Task: estimate the DFT-r2SCAN result for C1 N4 Sc5(001) surface [I4/m, no. 87] (4.5 Å film).
Answer: density of states within about 0.2 eV of the Fermi level 0.421 states/eV per atom

Q: What does DFT-HSE06 give for neutral v_O (site 2 of 5) in Fe1 O5 P1 Zn1 [P-1, no. 2] (32-atom cell)?
A: The calculated widest gap near the Fermi level is 2.197 eV, the calculated gap between filled and empty levels is 2.197 eV, the net spin moment of the cell is 0.000 μB and the largest spin moment on one atom is 4.103 μB.

Task: estimate the DFT-HSE06 result for Ru2 Sn3 Ti3(10-10) surface [P-62m, no. 189] (6.3 Å film).
Answer: calculated band gap 0.0 eV

Q: What does SCAN+rVV10 give for Pb_Al (4-fold site) in Al4 Ca1 Pt1 [P2_1/m, no. 11] (1 in 16)?
A: The density of states within about 0.4 eV of the Fermi level is 0.295 states/eV per atom.

Q: What does DFT-PBEsol give for TaNbV10 [C2/m]?
A: The density of states within about 0.4 eV of the Fermi level is 1.568 states/eV per atom, the energy of mixing from NbV5 and TaV5 in the Cmmm structure is 0.566 meV/atom, the shear modulus (Hill average) is 38.42 GPa, the Young's modulus (Hill average) is 108.1 GPa, the highest zone-centre vibration of the computed cell is 264.9 cm⁻¹ and the Poisson's ratio (Hill average) is 0.407.

Task: estimate the HISS result for Al8 Cu1(110) surface [I4/mmm, no. 139] (11.9 Å film).
Answer: work function 4.5 eV

Q: What does r2SCAN+D3(BJ) give for neutral v_Ag in Ag2 Ca1 F8 Zn1 [C2/m, no. 12] (24-atom cell)?
A: The density of states within about 0.4 eV of the Fermi level is 0.305 states/eV per atom.

Q: What does PET-OMat-S (machine-learned potential) give for a neutral In-on-Ti antisite (site 4 of 4) in Ti6InBi [Amm2] (32-atom cell, from the pure elements)?
A: The formation energy is 0.5 eV.